Computed values

Task: estimate the r²SCAN on HSE06 geometries result for the N_O-La_Zr associate in monoclinic zirconia (charge +1, spin 1/2, on the O site with 3 Zr at a mean 2.09 Å, about C1 symmetry, nucleus: Zr with 6 O at 2.06 to 2.29 Å and 1 N at 2.31 Å, 2.31 Å from the atom with the most spin) (remark: the isotropic part lacks core polarization; in a test radical the isotropic part was over 25% off the all-electron value).
Answer: b(⁹¹Zr) (axial hf coupling, A∥ = a + 2b) 0.71 MHz

Task: estimate the PBEsol on HSE06 geometries result for N on O's site next to Ti on Hf's site in HfZrO4 (space group Pc) (polar orthorhombic phase, Hf and Zr in alternate (001) planes, charge 0, spin 1/2, on the O site with 2 Hf and 1 Zr at a mean 2.11 Å, about C1 symmetry, nucleus: Zr with 6 O at 2.02 to 2.27 Å and 1 N at 2.29 Å, 2.29 Å from the atom with the most spin) (remark: hardly checked against measurements for such a metal; this charge is never the stable one; the isotropic part lacks core polarization).
Answer: b(⁹¹Zr) (axial hf coupling, A∥ = a + 2b) -0.66 MHz